PbSnSSe (Amm2), [100] axis strained uniaxially by -2%
functional: DFT-LDA
average electron effective mass: 0.20 m0